First-principles data

At the vdW-DF2 level, IrAu7 [Fm-3m] shows a bulk modulus B of 106 GPa.
At the rVV10 level, hexagonal Nb3VTe8 [P-6m2] shows a bulk modulus B of 38 GPa.
At the GGA-PBEsol level, rhombohedral HfSeCl2 [R3m] (remark: doubtful: the cell is unstable against strain in DFT) shows a bulk modulus B of 81 GPa.
At the SevenNet-l3i5 (machine-learned potential) level, La2ScInO6 [C2/m] shows a bulk modulus B of 142 GPa.
At the GGA-PBEsol level, Co2NiAgAl4 [Pmm2] (on the lattice of Co2NiCuAl4) shows a bulk modulus B of 216 GPa.
At the PET-OMat-S (machine-learned potential) level, orthorhombic TaTi2C [Cmmm] shows a bulk modulus B of 155 GPa.
At the GGA-PBEsol level, orthorhombic KInSe [Cmcm] shows a bulk modulus B of 26 GPa.
At the PET-OMat-S (machine-learned potential) level, RuIr7 [Fm-3m] shows a bulk modulus B of 329 GPa.
According to MACE-MPA-0 (machine-learned potential), monoclinic PdSnBiSb [Pm] (remark: doubtful: it relaxed to a cell whose proportions differ from the given one's by over 8%) has a bulk modulus B of 48 GPa.
According to Stillinger-Weber (force field), trigonal Cd2HgTe3 [P3m1] has a bulk modulus B of 42 GPa.
According to GGA-PBEsol, hexagonal Mn2C [P63/mmc] has a bulk modulus B of 346 GPa.
According to PET-OMAD-S (machine-learned potential), rhombohedral Hf5C3P2 [R-3m] has a bulk modulus B of 193 GPa.
At the r2SCAN meta-GGA level, Sr2CuSb [Fm-3m] (on the lattice of Sr2AuSb) (remark: doubtful) shows a bulk modulus B of 23 GPa.
According to SevenNet-0 (machine-learned potential), monoclinic RuPdPt6Ge4 [Pm] has a bulk modulus B of 163 GPa.
According to vdW-DF-C09, hexagonal NaTaO2 [P63/mmc] has a bulk modulus B of 166 GPa.
According to PET-OMat-S (machine-learned potential), rhombohedral Pt2Cu2Al [R-3m] has a bulk modulus B of 169 GPa.
According to DFT-LDA, TiOF2 [Cmmm] (on the lattice of NbOF2) has a bulk modulus B of 80 GPa.
At the PET-OMat-S (machine-learned potential) level, tetragonal Ni5PbAs [P4/mmm] shows a bulk modulus B of 146 GPa.
According to EAM (force field), tetragonal CoCu8 [I4/mmm] has a bulk modulus B of 134 GPa.
According to MACE-MPA-0 (machine-learned potential), tetragonal Ti2WHf3 [P4/mmm] has a bulk modulus B of 101 GPa.
At the MACE-MPA-0 (machine-learned potential) level, monoclinic Fe6PtPd [C2/m] (ordered variant in C2/m) shows a bulk modulus B of 153 GPa.
According to rVV10, CdNi2Br6 [P-31m] has a bulk modulus B of 27 GPa.
According to PET-OMat-S (machine-learned potential), monoclinic Zr2Ir2Cu [C2/c] has a bulk modulus B of 147 GPa.
At the r2SCAN meta-GGA level, orthorhombic BaCa3O4 [Cmmm] shows a bulk modulus B of 101 GPa.
At the GGA-PBEsol level, Zr2FeIr2CoGa2 [P-4m2] shows a bulk modulus B of 205 GPa.
At the PET-OMAD-S (machine-learned potential) level, tetragonal Y2Cu4Sb5 [I4/mmm] shows a bulk modulus B of 79 GPa.
According to GGA-PBEsol, Y2MnPt3Si4 [P-4m2] has a bulk modulus B of 169 GPa.
According to PET-OMAD-S (machine-learned potential), rhombohedral In3Ga2AsSb4 [R3m] has a bulk modulus B of 45 GPa.
According to MACE-MPA-0 (machine-learned potential), trigonal Mn2Co3Al [P-3m1] has a bulk modulus B of 174 GPa.
At the GGA-PBEsol level, tetragonal MgCrRh4Ga2 [P4/mmm] shows a bulk modulus B of 197 GPa.
According to MACE-MPA-0+D3(BJ) (machine-learned potential), Cs4CrTe4 [I-42m] has a bulk modulus B of 14 GPa.
According to r2SCAN meta-GGA, cubic CaSiS3 [Pm-3m] has a bulk modulus B of 78 GPa.